Calculated properties

With optB88-vdW, we obtain for CuAs7PS7Br (P21/c) (remark: doubtful: it includes the strain energy of another functional's geometry) a heat of formation of -0.26 eV/atom.